Relaxed structures from a DFT study of these cases:
- a Ga dangling bond (backed by three N) with added SH near the interface of Al2O3 on Al0.25Ga0.75N(0001)
- a Ga dangling bond (backed by three N) near the interface of Al2O3 on Al0.25Ga0.75N(0001)

They can include metastable forms and reference structures, such as a clean host or a free molecule. Learned potentials proposed many of the starting structures, and made any amorphous part.

A periodic cell (Al71Ga56H4N75O79S), relaxed in HSE06:
286
Lattice="11.4785 0 0 -0.4415 11.47 0 -0.3357 -0.4538 23.5157" pbc="T T T"
N 3.495 0.889 0.024
N 5.576 3.181 0.05
N 2.528 4.002 0.122
N 10.946 4.795 0.123
N 7.84 5.497 0.074
N 0.799 10.091 0.067
N 0.355 1.684 0.202
N 8.723 2.399 0.151
N 4.708 6.292 0.211
N 6.919 8.595 0.188
N 6.533 0.164 0.322
N 1.731 7.081 0.283
N 10.037 7.845 0.325
N 3.945 9.326 0.261
N 9.114 10.922 0.325
Al 5.174 1.461 0.731
Ga 2.182 2.182 0.719
Ga 7.347 3.719 0.683
Ga 10.472 3.006 0.75
Ga 4.318 4.465 0.767
Ga 1.219 5.254 0.805
Ga 9.566 6.001 0.808
Ga 6.535 6.765 0.779
Al 3.481 7.572 0.849
Ga 2.564 10.625 0.755
Ga 10.954 11.341 0.805
Al 8.281 0.719 0.876
Ga 0.351 8.352 0.85
Ga 8.664 9.095 0.894
Al 5.662 9.836 0.861
N 5.162 1.395 2.676
N 2.143 2.171 2.697
N 10.505 2.97 2.705
N 7.389 3.727 2.687
N 4.304 4.492 2.728
N 6.512 6.798 2.735
N 3.387 7.559 2.735
N 5.65 9.891 2.748
N 2.541 10.669 2.717
N 10.939 11.371 2.75
N 8.233 0.683 2.758
N 1.229 5.302 2.759
N 9.602 6.014 2.763
N 0.384 8.306 2.792
N 8.716 9.091 2.813
Al 6.493 0.184 3.332
Al 3.43 0.931 3.328
Ga 0.356 1.699 3.347
Ga 8.725 2.476 3.347
Ga 5.628 3.197 3.311
Ga 2.539 3.976 3.341
Ga 4.742 6.284 3.348
Ga 3.855 9.366 3.338
Ga 10.939 4.747 3.375
Ga 7.822 5.503 3.352
Al 1.67 7.043 3.373
Ga 10.059 7.805 3.377
Ga 6.944 8.577 3.395
Ga 0.799 10.115 3.39
Ga 9.154 10.89 3.386
N 6.507 0.179 5.237
N 3.385 0.897 5.245
N 0.3 1.723 5.306
N 8.769 2.477 5.311
N 5.63 3.219 5.27
N 2.53 3.976 5.296
N 10.914 4.706 5.337
N 7.799 5.545 5.308
N 4.781 6.315 5.308
N 1.65 7.033 5.273
N 10.024 7.835 5.329
N 6.976 8.559 5.346
N 3.821 9.384 5.289
N 0.813 10.125 5.337
N 9.161 10.838 5.343
Ga 11.383 -0.079 5.947
Ga 8.273 0.681 5.912
Ga 5.154 1.436 5.876
Ga 2.082 2.193 5.939
Al 10.493 2.959 5.937
Ga 7.399 3.737 5.905
Ga 4.305 4.508 5.885
Ga 1.208 5.252 5.947
Ga 9.592 6.024 5.917
Al 6.517 6.805 5.902
Ga 3.414 7.58 5.908
Ga 0.335 8.326 5.931
Al 8.721 9.08 5.915
Ga 5.615 9.86 5.889
Al 2.537 10.631 5.914
N 5.127 1.459 7.824
N 10.485 2.906 7.849
N 4.253 4.498 7.828
N 6.517 6.808 7.792
N 8.738 9.089 7.812
N 5.561 9.861 7.832
N 2.551 10.608 7.816
N -0.062 -0.048 7.906
N 8.267 0.705 7.884
N 2.038 2.23 7.919
N 7.419 3.706 7.859
N 1.233 5.224 7.926
N 9.605 6.009 7.861
N 3.413 7.618 7.862
N 0.334 8.316 7.882
Ga 6.448 0.183 8.429
Al 8.735 2.466 8.431
Ga 5.611 3.239 8.43
Ga 4.742 6.299 8.409
Ga 6.943 8.62 8.426
Ga 3.373 0.923 8.5
Al 0.313 1.692 8.54
Al 2.555 3.97 8.477
Ga 10.892 4.716 8.508
Ga 7.825 5.527 8.463
Ga 1.662 7.049 8.505
Ga 10.046 7.79 8.498
Al 3.835 9.373 8.457
Ga 0.798 10.094 8.533
Ga 9.198 10.87 8.452
N 8.757 2.477 10.324
N 4.753 6.281 10.33
N 6.397 0.199 10.374
N 5.589 3.274 10.368
N 2.633 3.979 10.389
N 7.794 5.544 10.411
N 10.047 7.764 10.447
N 6.92 8.711 10.362
N 3.827 9.409 10.352
N 9.218 10.873 10.408
N 3.343 0.892 10.472
N 0.282 1.684 10.496
N 10.851 4.692 10.483
N 1.672 7.023 10.479
N 0.834 10.045 10.501
Ga 8.243 0.666 10.782
Ga 7.386 3.728 10.933
Ga 1.212 5.194 10.897
Ga 5.095 1.52 11.005
Al 4.365 4.564 10.983
Ga 6.486 6.875 10.955
Ga 3.474 7.595 10.967
Ga 8.733 9.103 10.986
Al 5.561 9.911 10.977
Ga 2.066 2.231 11.07
Al 10.436 2.927 11.073
Ga 0.325 8.255 11.147
Al 2.538 10.601 11.116
Ga -0.063 -0.177 11.186
Ga 9.52 6.017 11.17
O 4.713 4.756 12.748
O 1.141 4.977 12.727
O 6.584 7.382 12.713
O 5.258 9.909 12.713
O 4.746 2.007 12.839
O 7.333 3.424 12.758
O 3.853 7.474 12.769
O 9.065 8.997 12.82
O 10.399 2.954 12.894
O 2.566 10.799 12.909
S 8 0.51 12.973
O 1.877 2.416 12.997
O 9.002 6.17 12.996
O 0.233 7.878 13.047
O -0.257 10.744 13.001
H 8.575 11.157 13.266
Al 5.696 3.384 13.619
Al 8.139 7.683 13.551
Al 0.502 3.541 13.681
Al 5.29 8.306 13.69
Al 8.728 2.777 13.832
Al 3.983 6.038 13.796
Al 0.837 6.371 13.782
Al 4.137 10.761 13.861
Al 3.336 2.148 13.985
Al 10.579 9.193 13.974
Al 1.122 11.17 14.202
O -0.367 5.386 14.612
O 2.404 6.168 14.655
O 4.167 3.511 14.846
Al 9.33 5.744 14.774
O 6.959 8.576 14.752
O 5.526 0.407 14.876
O 5.097 6.79 14.9
O 4.227 9.314 14.874
O 3.095 0.673 14.992
O 9.019 4.019 15.013
O 9.599 7.641 14.992
O 0.457 0.808 15.14
O 6.721 2.899 15.056
O 0.722 9.653 15.132
O 9.456 10.224 15.137
O 8.842 1.489 15.169
O 0.841 3.353 15.417
Al 10.229 0.431 15.511
Al 7.058 1.09 15.493
O 7.518 5.872 15.527
Al 7.991 9.537 15.863
Al 6.5 7.242 16
Al 7.532 4.144 16.161
Al -0.133 4.745 16.33
Al 4.523 0.753 16.389
Al 2.351 6.344 16.428
O 7.228 10.972 16.451
Al 0.621 1.934 16.632
Al 4.36 3.854 16.589
Al 4.023 9.034 16.566
O 2.504 8.102 16.732
O 9.743 5.707 16.827
Al 0.984 9.115 16.786
O 0.744 6.123 16.899
Al 9.639 7.483 16.931
O 7.976 8.164 16.986
O 10.516 1.098 17.082
O 6.149 1.348 17.077
O 3.807 2.266 17.14
O 5.946 4.403 17.216
O 5.301 7.944 17.219
O 3.282 5.114 17.284
O 10.801 8.794 17.317
O 3.952 10.658 17.322
O -0.209 3.399 17.554
O 8.522 3.693 17.648
Al 7.159 0.292 17.963
Al 9.632 2.366 17.963
O 1.574 1.357 18.092
O 1.567 9.81 18.373
Al 9.085 5.235 18.554
O 8.483 1.118 18.666
Al 3.25 2.228 18.826
O 9.73 7.128 18.875
Al 5.071 7.582 18.943
Al 5.894 4.54 19.035
Al 10.288 9.211 19.005
O 5.909 10.702 19.115
Al 1.541 -0.092 19.153
O 2.104 3.611 19.227
Al 2.936 5.224 19.247
O 8.692 10.027 19.2
Al 4.099 10.563 19.237
O 4.659 5.918 19.296
O 3.745 8.729 19.272
O -0.608 10.912 19.274
Al 0.275 3.374 19.355
O 1.696 6.565 19.363
O 3.432 0.519 19.508
O 10.538 2.098 19.537
O 4.784 3.201 19.53
O 10.649 4.852 19.489
Al 1.951 8.364 19.534
Al 9.865 0.406 19.556
O 7.531 5.107 19.568
Al -0.178 6.573 19.693
Al 7.124 9.597 19.722
O 6.495 8.012 19.807
O 0.131 8.42 19.966
O 1.614 -0.351 21.049
O 6.71 2.01 21.227
O 0.548 3.546 21.231
O 3.05 5.045 21.18
O 4.001 10.518 21.215
O 9.283 0.524 21.288
O 3.407 2.209 21.435
Al 5.221 2.863 21.41
O 5.791 4.681 21.431
O 2.052 8.582 21.354
O 8.93 3.772 21.484
Al 7.585 5.041 21.511
O 10.81 6.283 21.459
O 7.246 9.662 21.494
Al 3.208 0.375 21.558
O 8.012 6.836 21.606
O 4.824 7.553 21.603
O 10.022 9.19 21.62
Al 0.479 9.515 21.633
Al 10.586 4.467 21.724
Al 8.331 2.037 21.764
Al 2.242 3.564 21.752
Al 6.623 7.988 21.754
Al 4.47 5.812 21.86
Al 3.672 8.914 21.912
Al 9.622 7.454 22.012
Al 8.75 10.394 22.019
H 0.011 1.208 22.699
H 6.22 -0.311 22.813
H 1.366 6.651 22.78
